MnBAsO (No. 26); GGA-PBEsol; a-axis lattice constant 3.020 Å; unit-cell edge length b 8.044 Å; unit-cell edge length c 4.363 Å; calculated density 4.909 g cm⁻³; mean NN distance 1.852 Å; minimum first-shell distance around B 1.377 Å